| Crystal | Symmetry | System | Theory | Remark | Result | experiment |
|---|---|---|---|---|---|---|
| BeO | P42/mnm | -0.5% biaxial strain in the (001) plane | PBE0@PBE | - | theoretical lowest direct band-gap energy E_dir 9.889 eV | unstrained BeO (P63mc): band gap 10.6 eV |
| Cd2TeSO8 | P-4m2, #115 | at 1 gigapascals | HSE | doubtful: the cell may not be fully relaxed | theoretical lowest direct band-gap energy E_dir 4.055 eV | - |
| Cd3Be5S4Se4 | P3m1 | at 8 GPa | sX-LDA | - | theoretical lowest direct band-gap energy E_dir 1.169 eV | - |
| BaHfSb2O8 | P-3m1, #164 | - | DD-RSH-CAM | - | theoretical lowest direct band-gap energy E_dir 6.084 eV; optical transition energy (median) 12.27 eV | - |